[scalar-relativistic r2SCAN] isolated system of one neutral beryllium atom and one neutral cesium atom, Be → Cs (at rest), vs. E_lab, classical scattering on the repulsive part of V(r), lowest state found (remark: not checked against measurements): nuclear stopping cross-section Sn(E) at E = 107 eV = 37.1 eV Å², nuclear stopping cross-section Sn(E) at E = 320 eV = 56.9 eV Å², nuclear stopping cross-section Sn(E) at E = 1068 eV = 82.0 eV Å², nuclear stopping cross-section Sn(E) at E = 3203 eV = 99.5 eV Å²
[rev-vdW-DF2] sublimation 1/2 Ga2(C6H12NO)2(Me)4(s) → GaC8H18NO(g) (C6H12NO has SMILES CC([O-])=NC(C)(C)C), molecular crystal, space group P-1, hypothetical packing copied from the Al analogue (remark: this method missed its lab check on differences between like compounds; probably too high, as the crystal has no thermal expansion or disorder; a free molecule has an imaginary mode): sublimation entropy ΔS_sub at 298 K and 1 bar = 206 J/(mol K)
[rev-vdW-DF2] bare Mo(110) surface, ordered monolayer of the thiol C11H24S (R-SH → RS* + ½ H2, R = undecyl), 3.58 molecules/nm², 1 per cell (remark: this kind of calculation missed its lab check): monolayer thickness d between the uppermost atoms of the uncoated substrate and of the molecules, neglecting H = 11.7 angstrom
[B2GP-PLYP-D3(BJ)//ωB97X-D3(BJ)] gas-phase ion-pair dissociation e⁻ + SiF(NH2)2 → Si(NH2)2⁺ + F⁻ + e⁻ (remark: not checked against measurements): thermochemical onset at 0 K = 9.34 eV
[a collision-limit estimate on r2SCAN-D4//PBE0-D3(BJ)] gas-phase reaction TiCl3(OPh) → TiCl3 + OPh (remark: not checked against measurements): log10 of the upper-bound first-order rate constant (s⁻¹) in the high-pressure limit at 200 °C = -18.0, log10 of the upper-bound first-order rate constant (s⁻¹) in the high-pressure limit at 300 °C = -11.6, log10 of the upper-bound first-order rate constant (s⁻¹) in the high-pressure limit at 400 °C = -7.1
[r2SCAN+rVV10//rev-vdW-DF2] the reaction CNH* → CN* + H* on Si-terminated CoSi2(111) (remark: not checked against measurements): ΔE of reaction with adsorbates at infinite separation = -0.09 eV
[rev-vdW-DF2] cyclo[CH2CHCHCHCH2CHCHCH] surface species on rhodium (111): shortest adsorbate-to-substrate C–Rh bond distance = 2.13 angstrom, maximum C–C bond distance in the adsorbate = 1.52 angstrom
[r²SCAN] monoclinic HfO2 (P2_1/c, No. 14), W at an interstitial site, charge +2, atom: Hf with 7 O at 2.04 to 2.31 Å and 1 W at 2.55 Å, 2.5 Å from the defect: ground-state partial charge on hafnium from Bader analysis = 2.42 e, Δq_Bader(Hf) relative to the pristine bulk = -0.23 e
[r²SCAN] WSi2 (I4/mmm), C11b structure, in compression along [001], other stresses relaxed (remark: past the first instability in r2SCAN): smallest silicon–silicon separation at maximum stress between atoms that were neighbours at zero strain = 1.75 angstrom, longest Si–Si bond length at peak stress (bonds as defined in the unstrained crystal) = 2.70 angstrom, min. W-Si distance at max. stress (neighbors defined at zero strain) = 1.86 angstrom, maximum W–Si bond length at peak stress (bonds as defined in the unstrained crystal) = 2.66 angstrom
[ωB97M-V/SMD//B3LYP-D4] B–O bond scission by H3PO4(aq) in the B(OH)F-OSi(OH)3 cluster model of borosilicate glass, 3 additional explicit water molecules, 1 M etchant, associative mechanism (remark: this method missed its lab check; the change with temperature is unreliable): Gibbs free energy barrier at 80 °C (largest rise from the reactants or any preceding minimum) = 55.4 kJ mol⁻¹, log10 of the Eyring rate constant per bond (s⁻¹) at 80 °C and 1 M etchant = 4.7, Gibbs free energy barrier at 160 °C (largest rise from the reactants or any preceding minimum) = 74.4 kJ mol⁻¹, log10 of the Eyring rate constant per bond (s⁻¹) at 160 °C and 1 M etchant = 4.0
[RPBE on r2SCAN+rVV10 geometries] shorted PbTiO3-based FeCAP (P4mm phase, (001) orientation) with Ag(001) electrodes, 17 cation planes thick, ending in TiO2, fcc Ag strained to fit the film, abrupt single-domain model (remark: not checked against measurements; the electrode is strained by up to 5.0%; carriers spilled into the film in r2SCAN+rVV10, so barriers and fields reflect a pinned band edge, not the interface): electric field in the film perpendicular to the interfaces (positive in the polarisation direction) = -3.4 MV/cm
[scalar-relativistic LDA] an isolated pair of neutral N and Si atoms, lowest electronic state found, classical scattering by the repulsive part of the potential, by centre-of-mass energy (remark: not checked against measurements; the basis may hold a barely bound electron too tightly): σm at 3000 eV = 0.155 Å²
[r2SCAN+rVV10] wurtzite-type GaN with scandium substituted on 29.2% of the cation sites, fully relaxed, single Ga34Sc14N48 SQS (remark: not checked against measurements): open-circuit longitudinal sound velocity along the c axis = 7.29 km/s
[rev-vdW-DF2] the reaction HCl* → Cl* + H* on Si-terminated tetragonal MoSi2(112) precovered with 14.5 O per nm², 1.24 nm² cell (remark: the layer has a lower arrangement that the search missed; the surface itself rearranges; the layer rearranges into a higher form than its reference, and a lower one may exist; may include a further rebuilding of the surface): Cl-H bond length in the transition state (breaking bond) = 1.49 angstrom, magnitude of the imaginary frequency at the transition state in the rigid-slab approximation = 411 1/cm, net QTAIM charge on the adsorbate in the transition state = -0.23 e, ZPE(TS) − ZPE(reactant state) = -0.08 eV
[r2SCAN+rVV10] clean Ru(0001) surface, band of the Mo-O stretch of O bonded to Mo and Ru (one mode per cell) at the reacting site after the step MoO2Cl2 → MoOCl2* + O*, 1.0 nm² per periodic cell (remark: the product may have lower forms): mean bond distance of the stretching bonds = 1.756 angstrom, Cartesian harmonic force constant k coupling the two atoms along their bond = 31.2 eV/Å²
[PBEsol on r2SCAN+rVV10 geometries] Hi• bound to lattice nitrogen at the (10-10) 180° domain boundary of wurtzite AlN, zigzag-type IDB*, defect charge state +1, defect coverage of one per 185 Å² of wall, planar wall displacement (remark: not checked against measurements): barrier to domain-wall motion in the defect-free reference, same wall area = 5.594 eV
[LDA + Kubo-Greenwood on PBEsol geometries] WC (P-6m2), randomly placed Cl atoms on C sites, 5.9 per 100 lattice sites, or 12% of the C sites, atoms at rest, averaged over directions (remark: not checked against measurements; over 15% unsure, as the sampled cells differ): residual resistivity ρ0 = 94.5 uOhm cm, residual electrical resistivity normalized by defect concentration = 16 μΩ cm per % of sites
[ωB97M-V//ωB97X-D3(BJ)] dissociative attachment process e + GeCl4(NH3) → Cl⁻ + GeCl3(NH3) in the gas phase (remark: not checked against measurements): thermochemical onset at 0 K = -0.21 eV
[r2SCAN on r2SCAN+rVV10 geometries] clean RuAl(110) surface, surface Ru atom (bonded to 6 Al and 4 Ru, and to C of the adsorbate; 0.1 Å above the adsorbate-free surface's top heavy atom; one of 2 alike) beside reacted CF2 (split into CF (on Ru) and F (on Al)), at a coverage of 1.00/nm² (remark: other products may be lower): Bader effective charge of ruthenium in the ground state = -1.28 e, QTAIM charge of Ru in the presence of the core hole, including the hole's charge = -1.25 e
[PBEsol] anatase TiO2 with 2 Lu for Ti and 1 O vacancy in 8 formula units, lowest arrangement found, stress-free, space group P1, the ideal anatase cell's axes a ≤ b, single domain at 0 K and fixed strain (remark: the same calculation in r2SCAN+rVV10 missed its lab check; the anatase cell is probably only metastable; the anatase cell is partly reconstructed): minimum eigenvalue of the total (electronic + ionic) dielectric tensor = 15.1, second-largest eigenvalue of the total (electronic + ionic) dielectric tensor = 21.5, largest principal component of the total (electronic + ionic) static dielectric tensor = 24.2
[RPBE] AlNi (Pm-3m, No. 221), F at an interstitial site (remark: not checked against measurements): ΔEf relative to the most stable F site (Ni-rich limit set by E_f = 0 for a native defect) = 0.96 eV, ΔEf relative to the most stable F site (Al-rich limit set by E_f = 0 for a native defect) = 1.87 eV, formation energy above that of the most favorable F site, for chemical potentials at the middle of their allowed range = 1.42 eV
[HSE06 on r2SCAN geometries] underdense amorphous InGaZnO4 of density 5.24 g/cm³, O atom (bonded to 1 In and 2 Zn; to 1 In, 1 Ga and 2 Zn without the defect; 2.89 Å from the defect) at an O vacancy holding one H (charge +1; as H on metal; the missing O was bonded to 1 In, 2 Ga and 1 Zn; nearest metals Ga at 2.0 Å, Ga at 2.0 Å, Zn at 2.1 Å, In at 2.4 Å and Zn at 3.7 Å) (remark: such values missed their lab check; a learned potential made the glass; the structure isn't a minimum in HSE06): oxygen-17 quadrupolar coupling C_Q = 3.15 MHz
[PBE0-D3(BJ)//ωB97X-D3(BJ)] gas-phase ion-pair dissociation e⁻ + Se(SiH3)Cl → Se(SiH3)⁺ + Cl⁻ + e⁻ (remark: not checked against measurements): thermochemical onset at 0 K = 8.13 eV
[r2SCAN+rVV10] GeS2 in non-crystalline form, reaction Ge-S + H2O → Ge-OH + H-S of one molecule with one Ge-S bond, local geometry of one site picked for low-energy transition and final states: 2.14 Å bond from the attacked Ge (3 S ligands) to the leaving S (bound to 2 Ge, 100° apart) (remark: this method missed its lab check on reaction energies; a learned potential made the glass; the attacked bond doesn't fully break): reaction free energy (25 °C, 1 bar of each gas) = -0.37 eV, reaction free energy (400 °C, 1 bar of each gas) = 0.21 eV, reaction free energy (900 °C, 1 bar of each gas) = 0.94 eV
[HSE06 ΔSCF] SiO2-on-Si3N4 structure, Si atom (bonded to 3 N at 1.76 to 1.82 Å and 1 Si at 2.38 Å; 1.6 Å from the defect's centre; 6.0 Å into the amorphous Si3N4 from the interface) at an N vacancy (charge -1; 4.6 Å into the amorphous Si3N4 from the interface) in a stack (remark: atoms' shifts narrowly missed their lab check; one small model of the interface; the frozen core made Si's shifts 12% too large in test molecules): Si 2p binding energy shift relative to the average inside the defect-free amorphous Si3N4 = -1.10 eV
[PBEsol on rescaled r2SCAN geometries] Ag (Fm-3m), free-standing 0.55 nm diameter [110] nanowire, 4 atoms per repeat (remark: this method missed its lab check on elements' work functions): work function Φ = 4.46 eV
[LAK on r2SCAN geometries] amorphous 5:1:6 indium-gallium-zinc oxide, Zn atom (neighbours O at 1.92, 1.94 and 1.99 Å; H at 1.79 Å; nearest metal Ga at 3.06 Å; 1.79 Å from the defect) at interstitial H (charge 0; as H on metal; nearest metals Zn at 1.7 Å, Zn at 1.8 Å, Ga at 2.9 Å, In at 3.0 Å and Zn at 3.1 Å) (remark: a learned potential made the glass; the structure isn't a minimum in HSE06; this form is never the stable one in HSE06): integrated s spin density within the atom's PAW sphere = -0.009 electrons, l = 1 projected spin population in the atom's PAW augmentation sphere = 0.007 electrons, l = 2 spin population in the atom's PAW augmentation sphere = 0.052 electrons
[detailed balance with unit sticking on r2SCAN+rVV10//rev-vdW-DF2] surface-bound SiCl3CH3 on silicon-terminated C54-TiSi2(111) (remark: the same calculation in rev-vdW-DF2 missed its lab check on binding energies): log10 of the rate constant for desorption in s⁻¹ at 200 °C = 12.5, log10 of the rate constant for desorption in s⁻¹ at 300 °C = 13.0, log10 of the rate constant for desorption in s⁻¹ at 400 °C = 13.4
[RPBE] Re at the coincidence interface of Mo(110) with Al-terminated α-Al2O3(0001), one solute atom per 0.77 nm², matched at 11:4 surface cells, rotated by 7.1°, Al2O3 strained by 2.4% and -3.9% (remark: the same calculation in r2SCAN missed its lab check; an idealized interface, with no sites tried inside the Al2O3; the cell's two interfaces act on each other across the thin layer): free-surface minus interface segregation energy per solute atom (Rice-Wang, negative = embrittling), with the solute on the Mo fracture surface = 0.16 eV
[ωB97X-D3(BJ)] gaseous Se(SiMe3)F, name: fluoro(trimethylsilyl)selenium: Se–Si distance = 2.296 angstrom, Se–F distance = 1.781 angstrom, F–Se–Si angle = 94 degrees
[r²SCAN] β-N4Si3 (P6_3/m, No. 176), Sc dopant on a Si site, spin-polarized, total moment 1 μB at charge state 0 and 0 μB at charge state -1 (remark: such values missed their lab check): accepting-mode phonon energy ħΩ for charge state 0, along the 0/-1 configuration coordinate = 42 meV, structural relaxation energy of the q = -1 state from the atomic positions of the q = 0 state = 0.53 eV, S (q = -1, from the q = 0 geometry) = 6.4, accepting-mode phonon energy ħΩ for charge state -1, along the 0/-1 configuration coordinate = 67 meV, emission bandwidth at 0 K for electron capture by a center of charge 0 = 0.58 eV
[ωB97M-V/SMD//B3LYP-D4 with no outer waters] [Cu(CN)3]2- in aqueous media, trigonal planar, singlet, ligand bound by 3 C; ligand, in any protonation state: cyanide: ε_HOMO = -8.597 eV, energy of the lowest unoccupied molecular orbital (which may be diffuse) = 1.096 eV, Gibbs energy of solvation in a continuum solvent = -696.5 kJ mol⁻¹, dipole moment μ about the centre of mass = 0.02 D